Simulation summary

ScInAlN3 (P3m1) was studied in r2SCAN+rVV10 (remark: doubtful), where its hole effective mass mh* harmonically averaged over directions equals 0.692 m₀.
CaMg5Se6 (C2/m, #12) was studied in TASK, where its hole effective mass mh* harmonically averaged over directions equals 0.480 m₀.